Q: What does r2SCAN with HSE06 band edges give for O_i in calcite-type magnesium carbonate (remark: further charges may be stable)?
A: The zero phonon line (hole capture at charge -2) is 3.61 eV, the relaxation energy (hole capture at charge -2) is 1.41 eV, the mean phonon energy (hole capture at charge -2) is 61 meV, the lower bound on the Huang Rhys factor (hole capture at charge -2) is 23.2, the classical barrier to nonradiative capture (hole capture at charge -2) is 0.86 eV and the emission peak if radiative (hole capture at charge -2) is 2.20 eV.